Calculations on Sc5AlN6 [P31m, #157] with r²SCAN yield a hole mass (harmonic mean over directions) of 0.392 m_e. Calculations on ZrSi2O6 [C222, #21] with LDA (remark: doubtful) yield a hole mass (harmonic mean over directions) of 1.808 m_e.